Computed values

Formula & Space group & System & Method & Remark & Result \\
\hline
rhombohedral LiNbO$_3$ & R3c & silver-for-niobium substitution & DD-RSH-CAM & - & shortest Ag–O separation, defect charge +1 2.09 Å; distance of the Ag atom from the lattice site, charge +1 0.24 Å; shortest Ag–O separation, defect charge -2 2.08 Å; distance of the Ag atom from the lattice site, charge -2 0.09 Å; shortest Ag–O separation, defect charge -3 2.09 Å; distance of the Ag atom from the lattice site, charge -3 0.08 Å \\
clean Ru(0001) surface & - & band of the symmetric N-C stretch of CH3 bonded to N (one mode per cell) at the reacting site after the step SiMe3* → SiMe2* + Me* (earlier: SiMe3(NMe2) dissociates at its bond to NMe2), cell area 1.0 nm² & r2SCAN+rVV10 & such values missed their lab check in r2SCAN+rVV10; the product may have lower forms & vibrational frequency in the harmonic approximation 925 1/cm; harmonic vibrational frequency upon H-to-D isotopic substitution 807 1/cm \\
reactant complex of the gas-phase ligand exchange SiH(N(CH3)2)3 + BH3 → SiH2(N(CH3)2)2 + BH2N(CH3)2 & - & 2S+1 = 1 & ωB97X-D3(BJ) & - & B-N bond distance (bond that forms during the reaction) 1.64 Å; B–N Mayer BO (bond made in the reaction) 0.68 \\
F⁻-induced Si–O bond scission in the SiO$_2$ model cluster SiF$_3$-OSiH$_3$ in water & - & 6 extra explicit H2O, [etchant] = 1 M, associative pathway & ωB97M-V/SMD//B3LYP-D4 & this method missed its lab check & ΔE$_{elec}$ of the first intermediate (adduct) vs. separated reactants -96.1 kJ/mol; electronic energy of TS2 (Si–O bond formation) relative to separated reactants -80.0 kJ/mol; E$_{el}$(INT2, adduct) − E$_{el}$(separated reactants) -114.4 kJ/mol; third-step (H transfer) transition-state electronic energy relative to the reactants at infinite separation -85.1 kJ/mol; ΔE(IM3, adduct) relative to separated reactants -90.4 kJ/mol; electronic energy of the fourth transition state (hydrogen transfer) relative to the isolated reactants -82.6 kJ/mol \\
wurtzite GaN & P6$_3$mc & lithium-for-gallium substitution complexed with a phosphorus-for-nitrogen substitution, charge -1, spin 1/2, about C3v symmetry, nucleus: Ga with 4 N at 1.90 to 1.97 Å and 1 Li at 2.69 Å, 4.7 Å from the atom with the most spin, mean of 3 alike & PBEsol on HSE06 geometries & - & e²qQ/h for ⁶⁹Ga -9.90 MHz; integrated spin magnetization in the atom's Voronoi volume 0.006 electrons \\
SiC & F$\bar{4}$3m & H_i at the 90° Si-core Shockley partial, Burgers vector 1/6⟨112⟩, line along ⟨110⟩, glide plane (111), core structure: glide set, with the double-period reconstruction, one defect per 12.3 Å of line & r²SCAN & - & shortest interatomic distance to H at the core in charge state +1 1.49 Å; Löwdin Q(H), core site, charge state +1 -0.13 e; separation between the most favourable binding site and the centre of the dislocation core in charge state +1 1.6 Å; ΔV/V (Voronoi) of its most favorable site in the clean core (q = +1) 3.5 % \\
amorphous In-Ga-Zn oxide (In:Ga:Zn = 4:1:1) & - & nearest metal to an H on metal at interstitial H (charge -1) & r2SCAN ΔSCF & not checked against measurements; a learned potential made the glass; without the cell's charged background, about 0.2 eV higher per unit of positive charge; some sites aren't minima in HSE06; some sites include a lasting rearrangement of the glass; most sites probably have a lower form & In 3d BE shift vs. the defect-free film's In mean (average of 15 In sites) -0.09 eV; minimum In 3d core-level binding-energy shift over 15 In sites (relative to the In mean in the defect-free film) -0.42 eV; highest indium 3d binding-energy shift among the 15 sites occupied by indium, with that element's mean in the defect-free film taken as zero 0.21 eV; mean core-level binding-energy shift ΔE$_B$ of In 3d (9 sites bonded to 4 O and 1 H, zero at the In average of the defect-free film) -0.06 eV \\
the aqueous cleavage of the Hf-O bond of Hf(OH)3-OHf(OH)3 (a cluster model of HfO2) by OH⁻ & - & 6 further explicit waters, etchant at 1 mol/L, hydrolysis & ωB97M-V/SMD//B3LYP-D4 & this method missed its lab check; the change with temperature is unreliable; the metal has fewer neighbors than in many solids, so may react far more easily than its film; the metal may hold too few waters; ωB97M-V's barriers on metals are below measured ones; forms with a further bridge, which can be much lower, were left out & Δ‡G at 80 °C (greatest increase from the reactants or any preceding local minimum) 51.4 kJ/mol; log10 of the pseudo-first-order Eyring rate constant per bond in s⁻¹ at 80 °C and 1 mol/L etchant 5.3 \\
low-cristobalite SiO$_2$(101) (single-silanol coverage: 4.9 nm⁻²) & - & band of the Si-O stretch of OH bonded to Si (mixed with the motion of the slab's own bonds; one mode per cell) at the reacting site before the step O-HfCl3* + H2Se → O-HfCl2(SeH)* + HCl (earlier: HfCl4 binds at O-H and loses Cl as HCl), cell area 1.6 nm² & GGA-PBEsol & such values missed their lab check in r2SCAN+rVV10 & vibrational frequency in the harmonic approximation 953 1/cm \\
rhombohedral BaTiO3 & R3m & Mo on Ti's site & DD-RSH-CAM & a charge may not be stable; less sure for a partly filled d or f shell; the carriers may be the host's own & (-/2-) level relative to the valence band maximum 3.71 eV; (-/2-) level's depth below the conduction band minimum 1.48 eV \\
ferroelectric orthorhombic HfO$_2$ & - & fluorine-for-oxygen substitution complexed with a scandium-for-hafnium substitution, charge +1, spin 1/2, on the O site with 3 Hf at a mean 2.10 Å, about C1 symmetry, nucleus: F with 1 Sc at 2.15 Å, 2 Hf at 2.24 to 2.26 Å and 1 O at 2.47 Å, part of the defect, 2.96 Å from the atom with the most spin & PBEsol on HSE06 geometries & a lower, rearranged state exists; the electron may be partly the host's own & integrated spin magnetization in the atom's Voronoi volume 0.000 electrons \\
NiSi & Pnma & randomly placed Rh atoms on Ni sites, 12.0 per 100 lattice sites, or 24% of the Ni sites & r2SCAN on PBEsol geometries & a cell changed shape, which a film might not allow & density of states at the Fermi level 0.25 states/(eV atom) \\
zinc-blende GaAs & - & arsenic on the gallium site complexed with a carbon-for-arsenic substitution, charge -1, atom: Ga with 1 C at 2.05 Å and 3 As at 2.49 to 2.52 Å, 2.0 Å from the defect & r2SCAN ΔSCF & such values missed their lab check, which had only other elements; one k-point can split like atoms by about 0.3 eV & ΔBE(Ga 2p) vs. defect-free bulk -0.32 eV; initial-state Ga 2p binding-energy shift with respect to the pristine crystal -0.35 eV; final-state relaxation contribution to the Ga 2p BE shift from the perfect-lattice value 0.03 eV \\
gaseous Hf(OEt)2 & - & name: diethoxohafnium & G0W0@ωB97X-D3(BJ)//ωB97X-D3(BJ) & not checked against measurements & binding energy of occupied level 1, counted from the highest, with levels of like energy grouped 6.4 eV; binding energy of occupied level 2, counted from the highest, with levels of like energy grouped 10.7 eV; binding energy of occupied level 3, counted from the highest, with levels of like energy grouped 11.1 eV; binding energy of occupied level 4, counted from the highest, with levels of like energy grouped 11.1 eV; binding energy of occupied level 5, counted from the highest, with levels of like energy grouped 13.5 eV; binding energy of occupied level 6, counted from the highest, with levels of like energy grouped 13.8 eV \\
bare Ag(111) surface & - & ordered monolayer of the carboxylic acid C12H24O3 (R-COOH → RCOO* + ½ H2, R = 11-hydroxyundecyl), 3.97 × 10¹⁴ molecules/cm², 2 per cell & BEEF-vdW on rev-vdW-DF2 geometries & not checked against measurements & SAM formation energy per molecule vs the unfunctionalized surface and gas-phase precursor (negative if exothermic) -0.64 eV; work function of the surface without the monolayer 4.64 eV \\
the reaction Rh(C2H4)2(acac)* → Rh(CH3C(O)CHC(CH2)O)(C2H4)2* + H* on Rh(211) precovered with 5.6 CH3 per nm² & - & 1.78 nm² cell, acac: acetylacetonate & r2SCAN+rVV10//rev-vdW-DF2 & the same calculation in rev-vdW-DF2 missed its lab check on clean surfaces' barriers; the slab's lower magnetic state isn't used & reaction barrier measured from the adsorbed reactant 0.58 eV; TS energy vs. gas-phase reactant -0.98 eV \\